Simulation summary

DFT-PBEsol gives trigonal ZnNiBaBr6 (P312) a second-order elastic constant C44 of 14.86 GPa, a maximum local spin moment of 1.374 Bohr magnetons, a ν_H of 0.342, an isotropic aggregate V_P of 3.200 km s⁻¹, an aggregate shear-wave velocity V_S of 1.567 km s⁻¹ and an elastic Debye temperature θ_D of 169.8 K. r2SCAN+SOC predicts that tetragonal Pt8W (I4/mmm) has a density of electronic states g(E) within roughly 0.2 eV on either side of the Fermi level of 0.848 states/eV per atom. rVV10 gives Ag3Ga3S3Te2Se (P31m) a formation energy from the elements of -0.2 eV/atom. DD-RSH-CAM gives TiNBr (R-3m) (-2% uniaxial strain along [11-20]) a theoretical VBM–CBM gap of 1.8 eV.